Computed values

Q: What does PBEsol on HSE06 geometries give for a defect pair of Si at the La position and an O self-interstitial (Si_La–O_i) in hexagonal lanthanum(III) oxide [P-3m1] (charge +2, spin 1/2, about Cs symmetry, nucleus: La with 8 O at 2.31 to 3.20 Å, 2.59 Å from the atom with the most spin, mean of 2 alike) (remark: the isotropic part lacks core polarization)?
A: The isotropic hyperfine constant a_iso of ¹³⁹La is -6.78 MHz and the anisotropic ¹³⁹La hyperfine coupling constant b (A∥ = a + 2b) is 3.40 MHz.